First-principles data

Si(110) with a monolayer of H (one on each outermost Si atom), etch step (*Si)(*SiH)Si(OH)2 + H2O(g) + NH3(g) → (*Si)Si(OH)3 + *SiH2 + NH3(g) (H2O breaking the Si-Si chain bond, with NH3 as the proton's relay; once the site has reacted with 1 H2O), 1.25 nm² cell
functional: HSE06-D3(BJ)//r2SCAN+rVV10 with a ωB97M-V cluster correction
remark: not checked against measurements; other bonds change too
reaction energy (from the separated reactants to the separated products): -0.50 eV
reaction energy (from the separated reactants to the adsorbed products, before desorption): -0.59 eV
desorption energy of the gaseous product: 0.10 eV

protonolysis reaction PtF₆ + HN(CH₃)₂ → Pt(N(CH₃)₂)F₅ + HF in the gas phase
functional: ωB97M-V//ωB97X-D3(BJ)
remark: this method missed its lab check on transition metals' reaction enthalpies; spin-contaminated; a species has a lower, rearranged form; strong spin-orbit coupling is left out
reaction enthalpy at 298 K: -329.4 kJ/mol
Gibbs energy of reaction at 100 °C and 1 bar: -320.7 kJ/mol
Gibbs energy of reaction at 200 °C and 1 bar: -318.6 kJ/mol
Gibbs energy of reaction at 300 °C and 1 bar: -316.9 kJ/mol
Gibbs energy of reaction at 400 °C and 1 bar: -315.4 kJ/mol

molybdenum disilicide [I4/mmm, no. 139], vacancy-mediated palladium diffusion, on Si's site, paired with a vacancy of Si, rich limits set by the pure elements or spontaneous vacancies, ignoring other compounds
functional: PBEsol on r2SCAN geometries
remark: the same calculation in r2SCAN missed its lab check; may not be converged with the cell's size; an upper bound; diffusion in real samples may be far faster
activation energy of diffusion with equilibrium vacancies (Mo-rich): 2.53 eV
activation energy of diffusion with equilibrium vacancies (Si-rich): 3.43 eV

gas-phase ion-pair formation e⁻ + GeEtCl3 → GeCl3⁻ + C2H5⁺ + e⁻
functional: CCSD(T)//ωB97X-D3(BJ)
remark: not checked against measurements
thermochemical threshold energy at 0 K: 7.60 eV

zinc-blende aluminum antimonide, zirconium dopant on an aluminum site, charge +1, no free-carrier scattering
functional: r2SCAN + T-matrix and Boltzmann transport
remark: this method missed its lab check on dopants that give free carriers; the defect's scattering is probably a little low
threshold defect concentration (lowering the lattice thermal conductivity at 300 K by 10%): 2.9e+18 cm⁻³
threshold defect concentration (lowering the lattice thermal conductivity at 300 K by 50%): 4.3e+19 cm⁻³

amorphous Sc2O3, one N2 molecule, at one cell's lowest site, centred 0.87 Å from the nearest atom of the undisturbed glass, closest contact N to Sc 2.30 Å
functional: PBE0-D3(BJ) on r2SCAN+rVV10 geometries
remark: not checked against measurements; a learned potential made the glass; bonds of the glass change; for the intact gas, which may also react with the glass
solution energy (from the free gas, negative if bound): 2.09 eV

a-Ga₂O₃, Ga atom (bonded to 5 O; to 4 O without the defect; 3.83 Å from the defect) at interstitial H (charge -1; as a hydroxyl; nearest metals Ga at 2.4 Å, Ga at 2.5 Å, Ga at 2.7 Å, Ga at 2.7 Å and Ga at 2.8 Å)
functional: r2SCAN meta-GGA
remark: such values missed their lab check; a learned potential made the glass; metals trap two of the electrons
quadrupole coupling C_Q of ⁷¹Ga: -18.6 MHz
field-gradient asymmetry η: 0.80

reaction Rh(EtCp)(cod)* → Rh(cyclo[C(CHCH3)CHCHCHCH])(cod)* + H* on Rh(211) precovered with 1.1 (EtCp) per nm², 1.78 nm² cell, cod: 1,5-cyclooctadiene
functional: RPBE//rev-vdW-DF2
remark: an adsorbate's ring lies on the surface, and has nearly left its metal; the reactant is unbound in this method, so this means little
activation barrier from the adsorbed reactant: 2.00 eV

amorphous HfO₂ surface with F at an areal density of 6.7 atoms/nm², surface Hf atom (bonded to 6 O, and to F of the adsorbate; 3.7 Å below the adsorbate-free surface's top heavy atom) beside intact adsorbed WF6, coverage 0.84 per nm²
functional: r2SCAN ΔSCF on r2SCAN+rVV10 geometries
remark: its lab check passed, but had no case like this; one small patch, and a learned potential made the glass; the surface is metastable, as it has a lower form; its calibration, in a metal, may not carry over; a bond of the surface opens; less sure for a transition metal in a compound
core-level Hf 4f7/2 binding energy (from the vacuum level of the adsorbate-free surface, calibrated to one measured line): 22.25 eV

As vacancy carrying 2 added H near the interface of an Al₂O₃ layer on As-terminated GaAs(001), 0.7 Å into the GaAs from interface 1, the upper As-terminated (001) face of GaAs against Al2O3
functional: HSE06 hybrid DFT
remark: one site in one model; includes a wider rearrangement of the stack; the defect moves or rebonds away from this site; not checked against measurements
binding energy (positive if bound) relative to 2 separate atoms of interstitial H 7.3 Å into the GaAs (Fermi level at mid-gap of GaAs): 3.76 eV
binding energy (positive if bound) relative to 2 separate atoms of interstitial H 7.3 Å into the GaAs (Fermi level at the CBM of GaAs): 3.35 eV

rupture of the Si–N linkage of Si(NHSiH₃)₂(NH₂)-NH₂, a molecular model of silicon nitride, by HF together with HCl in aqueous medium, 3 further explicit waters, etchant at 1 mol/L, its parts already together, associative path
functional: PBE0-D3(BJ)/SMD//B3LYP-D4
remark: this method missed its lab check
Gibbs energy of the reactant complex relative to the separated reactants (25 °C): -34.6 kJ/mol
Gibbs energy of the first transition state relative to the separated reactants (Si-F forms, 25 °C): -11.9 kJ/mol
Gibbs energy of the intermediate relative to the separated reactants (adduct, 25 °C): -108.3 kJ/mol
Gibbs energy of the second transition state relative to the separated reactants (Si-N breaks, 25 °C): -51.6 kJ/mol
Gibbs energy of the product complex relative to the separated reactants (25 °C): -142.3 kJ/mol

ordered AlSb₀.₁₂₅As₀.₈₇₅ [F4̄3m, no. 216], potassium in an interstitial position, an ordered alloy
functional: r2SCAN meta-GGA
distance from the K atom to its nearest neighbour, Al (charge +1): 2.74 Å

near-interfacial oxygen vacancy in the SiO₂/Ge(001) system, 0.5 Å into the amorphous SiO2 from interface 1, total charge 0, reaction: Si-Ge + H2O → Si-OH + H-Ge
functional: HISS
remark: one path at one site in one model; may include a change elsewhere in the stack; not checked against measurements
energy of the initial state relative to the neutral site alone and H2O in the gas: -0.23 eV
energy of the final state relative to the neutral site alone and H2O in the gas: -0.79 eV

hydroxylated α-cristobalite SiO₂(101) (single silanols, 4.9 OH/nm²), Sb atom (in C2H6O2Sb; bonded to 2 O, and to O of the surface) of the adsorbed product of the step O-Sb(OEt)2* + H2O → O-Sb(OH)(OEt)* + EtOH (earlier: Sb(OEt)3 binds at O-H and loses OEt as EtOH), coverage 0.61 per nm²
functional: PBEsol ΔSCF on r2SCAN+rVV10 geometries
remark: not checked against measurements; the product may have lower forms; less sure, as electrons probably drifted into a level that the hole pulls down
core-level Sb 3d5/2 binding-energy shift (relative to Sb bonded to 3 O in gaseous Sb(OEt)3): 0.89 eV

the gas-phase dissociative ionization e⁻ + IrCp(CO)(thf) → Ir(CO)(thf) + Cp⁺ + 2 e⁻, thf: tetrahydrofuran
functional: PBE0-D3(BJ)//ωB97X-D3(BJ)
remark: not checked against measurements
thermochemical threshold energy at 0 K: 11.10 eV

bilayer of GaSe-type GaInS2 (S-Ga-In-S from the bottom) on GaSe-type GaInS2 (S-In-Ga-S from the bottom) with its upper layer shifted 5/12 of the cell's long diagonal from AbbA AbbA stacking, sites lettered from the bottom, anions in capitals, AbbA BccB is at 1/3
functional: r2SCAN+rVV10
remark: not checked against measurements
energy relative to AbbA BccB stacking: 9.65 meV per unit cell
interlayer spacing between the facing atomic planes: 3.196 Å
electrostatic potential step (vacuum above minus below): -0.2 mV